Simulation summary

gaseous Co(OSi(OH)3)Cp
functional: ωB97M-V//ωB97X-D3(BJ)
doublet–quartet energy difference E(doublet) − E(quartet): 37.3 kJ/mol